Computed values

With diffusion Monte Carlo on cohesion (with LDA's fixed nodes), we obtain for trigonal antimony telluride iodide (P3m1) a cohesive energy by diffusion Monte Carlo of 2.32 eV per atom.

With diffusion Monte Carlo on cohesion (with LDA's fixed nodes), we obtain for KAlSiO4 (I-4) a cohesive energy by diffusion Monte Carlo of 5.92 eV per atom.

With diffusion Monte Carlo on cohesion (with LDA's fixed nodes), we obtain for rhombohedral K3AlZrBr10 (R3m) a cohesive energy by diffusion Monte Carlo of 3.47 eV per atom.

With diffusion Monte Carlo on cohesion (with LDA's fixed nodes), we obtain for hexagonal KBeSb (P-6m2) a cohesive energy by diffusion Monte Carlo of 2.63 eV per atom.

Calculations on BeB7 (Cm) with diffusion Monte Carlo on cohesion (with LDA's fixed nodes) yield a cohesive energy by diffusion Monte Carlo of 5.76 eV per atom.

Calculations on perovskite yttrium orthoscandate with diffusion Monte Carlo on cohesion (with LDA's fixed nodes) yield a cohesive energy by diffusion Monte Carlo of 7.22 eV per atom.

With diffusion Monte Carlo on cohesion (with LDA's fixed nodes), we obtain for BrF5 (I4) a cohesive energy by diffusion Monte Carlo of 1.71 eV per atom.

Calculations on tetragonal RbClF2 (P4/mmm) with diffusion Monte Carlo on cohesion (with LDA's fixed nodes) yield a cohesive energy by diffusion Monte Carlo of 2.65 eV per atom.

Calculations on tetragonal triberyllium diphosphide (P-4m2) with diffusion Monte Carlo on cohesion (with LDA's fixed nodes) yield a cohesive energy by diffusion Monte Carlo of 3.64 eV per atom.

Calculations on trigonal BaMg2Sb2 (P-3m1) with diffusion Monte Carlo on cohesion (with LDA's fixed nodes) yield a cohesive energy by diffusion Monte Carlo of 3.00 eV per atom.

Calculations on anti-Ruddlesden-Popper Ba4Sb2O (I4/mmm) with diffusion Monte Carlo on cohesion (with LDA's fixed nodes) yield a cohesive energy by diffusion Monte Carlo of 3.95 eV per atom.

With diffusion Monte Carlo on cohesion (with LDA's fixed nodes), we obtain for trigonal BaAs2O6 (P-31m) a cohesive energy by diffusion Monte Carlo of 4.71 eV per atom.

With diffusion Monte Carlo on cohesion (with LDA's fixed nodes), we obtain for trigonal SbTeBr (P3m1) a cohesive energy by diffusion Monte Carlo of 2.45 eV per atom.

Calculations on fluorite calcium difluoride with diffusion Monte Carlo on cohesion (with LDA's fixed nodes) yield a cohesive energy by diffusion Monte Carlo of 5.43 eV per atom. Experimentally, it has a cohesive energy of 1548 kJ/mol (enthalpy of atomization).

With diffusion Monte Carlo on cohesion (with LDA's fixed nodes), we obtain for half-Heusler lithium zinc nitride a cohesive energy by diffusion Monte Carlo of 3.06 eV per atom.

With diffusion Monte Carlo on cohesion (with LDA's fixed nodes), we obtain for wurtzite-derived beryllium silicon nitride a cohesive energy by diffusion Monte Carlo of 5.88 eV per atom.

Calculations on orthorhombic yttrium monoaluminate (Pnma) with diffusion Monte Carlo on cohesion (with LDA's fixed nodes) yield a cohesive energy by diffusion Monte Carlo of 6.95 eV per atom.

With diffusion Monte Carlo on cohesion (with LDA's fixed nodes), we obtain for monoclinic niobium oxydichloride (C2) a cohesive energy by diffusion Monte Carlo of 5.14 eV per atom.

With diffusion Monte Carlo on cohesion (with LDA's fixed nodes), we obtain for tetragonal beryllium arsenide (I41/acd) a cohesive energy by diffusion Monte Carlo of 3.28 eV per atom.

With diffusion Monte Carlo on cohesion (with LDA's fixed nodes), we obtain for Si3As4 (P-43m) a cohesive energy by diffusion Monte Carlo of 3.66 eV per atom.

With diffusion Monte Carlo on cohesion (with LDA's fixed nodes), we obtain for tetragonal MgAs4 (P41212) a cohesive energy by diffusion Monte Carlo of 2.98 eV per atom.

With diffusion Monte Carlo on cohesion (with LDA's fixed nodes), we obtain for tetragonal Ca4Sb2Te (I-42d) a cohesive energy by diffusion Monte Carlo of 3.49 eV per atom.

Calculations on Ca2Y2BeN4 (P4/nmm) with diffusion Monte Carlo on cohesion (with LDA's fixed nodes) yield a cohesive energy by diffusion Monte Carlo of 5.36 eV per atom.

Calculations on cubic beryllium diboride (F-43m) with diffusion Monte Carlo on cohesion (with LDA's fixed nodes) yield a cohesive energy by diffusion Monte Carlo of 5.08 eV per atom.

With diffusion Monte Carlo on cohesion (with LDA's fixed nodes), we obtain for Cs3Li3As2 (R-3m) a cohesive energy by diffusion Monte Carlo of 2.22 eV per atom.

Calculations on chalcopyrite magnesium silicon diphosphide with diffusion Monte Carlo on cohesion (with LDA's fixed nodes) yield a cohesive energy by diffusion Monte Carlo of 3.77 eV per atom.

With diffusion Monte Carlo on cohesion (with LDA's fixed nodes), we obtain for rhombohedral aluminium carbide (R-3m) a cohesive energy by diffusion Monte Carlo of 5.51 eV per atom.

With diffusion Monte Carlo on cohesion (with LDA's fixed nodes), we obtain for monoclinic TeSe2 (C2) a cohesive energy by diffusion Monte Carlo of 2.44 eV per atom.

Calculations on orthorhombic sodium perchlorate with diffusion Monte Carlo on cohesion (with LDA's fixed nodes) yield a cohesive energy by diffusion Monte Carlo of 2.79 eV per atom. Experiment gives it a cohesive energy of 2.818 eV per atom.

With diffusion Monte Carlo on cohesion (with LDA's fixed nodes), we obtain for tetragonal KBrF (I4/mmm) a cohesive energy by diffusion Monte Carlo of 3.01 eV per atom.

With diffusion Monte Carlo on cohesion (with LDA's fixed nodes), we obtain for orthorhombic scandium sesquiselenide (Fddd) a cohesive energy by diffusion Monte Carlo of 4.99 eV per atom. When it is measured, the cohesive energy is 4.91 eV per atom (heats of formation).

Calculations on monoclinic sodium azide with diffusion Monte Carlo on cohesion (with LDA's fixed nodes) yield a cohesive energy by diffusion Monte Carlo of 3.85 eV per atom.